Simulation summary

r²SCAN+rVV10 gives a surface Al atom (bonded to 8 Al, and to F of the adsorbate; 0.3 Å above the adsorbate-free surface's top heavy atom; one of 2 alike) beside the adsorbed product of the step WF6 → WF5* + F* on bare Al(111) (coverage 0.91 per nm²) (remark: the product may have lower forms) an Al-Al bond length (min) of 2.79 angstrom, a longest Al–Al bond of 3.01 angstrom and a length of the Al-F bond to the adsorbed species of 1.68 angstrom.